- Ag4TeSe2 in C2/m: r²SCAN total magnetic moment per atom 0.00 μB/atom
- La-Ni-Cu compound La3Ni2Cu3 in Cmcm: r²SCAN total magnetic moment per atom 0.00 μB/atom